Computed values

With harmonic transition-state theory on optB88-vdW//rev-vdW-DF2, we obtain for the elementary step HCOOH* → HCO* + OH* on the Ir(111) surface precovered by acetylacetonate (1.9 per nm²) (1.61 nm² cell, acac: acetylacetonate) (remark: the same calculation in rev-vdW-DF2 missed its lab check on clean surfaces' barriers) a log10(k_f/s⁻¹) at 200 °C of 8.6, a log10(k_f/s⁻¹) at 300 °C of 9.1, a log10(k_f/s⁻¹) at 400 °C of 9.5 and a log10 of the reverse rate constant in s⁻¹ at 300 °C, per site at unit coverages of 8.7.

With rev-vdW-DF2, we obtain for an ordered monolayer of the phosphonic acid C8H19O3P (R-PO(OH)2 → RPO3H* + ½ H2, R = octyl) on clean Ti(0001) (4.49 × 10¹⁴ molecules/cm², 1 per cell) (remark: r2SCAN+rVV10's magnetism here may be an artefact; without spin, though the layer may be magnetic) a number of gauche dihedrals in the tail chains of 0 per cell, an average number of molecule–surface bonds of 4 per molecule and an average O–Ti bond length (molecule–surface) of 2.18 Å.

With hybrid DFT (HSE06), we obtain for a vacancy of O in InGaZnO4 (space group P2/m) (Ga and Zn ordered in rows, charge +1, spin 1/2, on the O site with 3 In and 1 Zn at a mean 2.12 Å, about Cs symmetry, nucleus: In with 6 O at 2.15 to 2.21 Å, 5.81 Å from the atom with the most spin) (remark: this charge is never the stable one; the isotropic part lacks core polarization) a principal ¹¹⁵In hyperfine coupling constant of smallest magnitude of 45.7 MHz, an intermediate-magnitude principal value of the ¹¹⁵In hyperfine tensor of 46.3 MHz and a principal ¹¹⁵In hyperfine coupling constant of largest magnitude of 47.2 MHz.

With LAK on r2SCAN geometries, we obtain for an O atom (bonded to 2 In and 1 Ga; 3.92 Å from the defect) at interstitial H (charge -1; as a hydroxyl; nearest metals In at 2.6 Å, Ga at 2.7 Å, In at 2.8 Å, Ga at 2.8 Å and In at 2.8 Å) in amorphous phase of In-Ga-Zn-O with 2:2:1 cation stoichiometry (remark: such values missed their lab check; a learned potential made the glass; metals trap two of the electrons, and in HSE06 such forms are almost never as stable as charge +1; includes a lasting rearrangement of the glass) a C_Q(¹⁷O) of 4.74 MHz.

With hybrid DFT (HSE06), we obtain for Ta_Al in α-Al2O3 (charge -1, spin 3/2, about C3 symmetry, nucleus: Al with 6 O at 1.81 to 1.98 Å, 3.55 Å from the atom with the most spin, mean of 3 alike) an aluminum-27 nuclear quadrupole coupling eQV_zz/h of -4.42 MHz, an EFG asymmetry parameter η of 0.57, a Voronoi spin population of the atom of 0.005 electrons, a PAW-sphere s spin population of the atom of 0.002 electrons, a l = 1 component of the spin population in the atom's PAW sphere of 0.002 electrons and a d-projected spin magnetization within the atom's PAW sphere of 0.001 electrons.

With DFT-LDA, we obtain for Si-substituted ZnO in the zinc blende structure, 4.17% of cation sites, charge-balanced by empty cation sites (4.17% of cation sites) (fully relaxed, single Zn44Si2O48 SQS) (remark: not checked against measurements) a lattice parameter a of 4.477 Å.

Calculations on wurtzite GaN alloyed with Mg and Hf at 8.33% and 8.33% of the cation sites, respectively (film orientation (0001), +2% biaxial strain, single quasi-random Ga40Mg4Hf4N48 supercell, lowest unconstrained path located for switching 48 formula units) with DFT (r2SCAN) (remark: not checked against measurements) yield a transition-state energy for polarization switching, relative to the initial polar state of 89.0 meV per formula unit.

With r2SCAN+rVV10, we obtain for the MgCp2 + clean Pd(111) adsorption system (coverage 0.95 per nm², reacted: split into MgC5H5 (on Pd) and C5H5 (on Pd), 5 Mg-C bonds opened) a shortest interfacial Mg-Pd bond, adsorbate Mg to substrate Pd of 2.61 Å and a shortest interfacial C-Pd bond, adsorbate C to substrate Pd of 2.09 Å.

With DFT (r2SCAN), we obtain for grain-boundary diffusion of Cl along the Σ11 (113)[1-10] symmetric tilt boundary of fcc Rh (remark: this method missed its lab check) a sum of migration energy along [1-10] and any defect formation energy of 2.17 eV, a sum of migration energy along [33-2] and any defect formation energy of 2.72 eV, a change in diffusion activation energy from bulk to boundary (direction of lowest activation energy) of -0.56 eV and an effective boundary activation energy with segregation, Q_gb + E_seg, minus the bulk activation energy (lowest-Q direction) of -1.37 eV.

Calculations on a Si atom (bonded to 4 Cl, and to 2 N of the surface) of intact adsorbed SiCl4 on β-Si3N4(10-10) surface with 4.5 NH2 and 4.5 NH groups per nm² (θ = 0.76 nm⁻²) with PBEsol ΔSCF on r2SCAN+rVV10 geometries (remark: not checked against measurements) yield a Si 2p3/2 core-level shift with respect to Si bound to 4 Cl atoms in gaseous SiCl4 of -3.32 eV.

With r2SCAN+rVV10//rev-vdW-DF2, we obtain for atomic H adsorbed on Ru(0001) precovered with 1.3 cod per nm² (1.59 nm² cell, cod: 1,5-cyclooctadiene) (remark: the same calculation in rev-vdW-DF2 missed its lab check on clean surfaces; the clean surface's cell may differ in width) an adsorption energy difference from the bare surface (positive if weaker) of 0.01 eV.

With HSE06 on r2SCAN geometries, we obtain for wurtzite CdSe (P63mc) with I on 2.78% of the Se sites (4.9×10²⁰ cm⁻³) (periodic array of neutral dopants, at the undoped r2SCAN+rVV10 lattice, no spin-orbit coupling) (remark: not checked against measurements) an E_F relative to the CB edge (undoped host, rigid bands, equal number of added electrons) of 1.107 eV and a density of states at the Fermi energy for a rigid-band model of the pristine host with equal electron density of 1e+21 per eV per cm³.